DFT results

Task: estimate the PBEsol result for Bi substituting for Si in diamond cubic Si in Fd-3m (1 in 32).
Answer: lattice constant a 5.472 Å, mean distance from the doped site to its 4 nearest neighbours 2.642 Å and change in volume per atom 2.010 %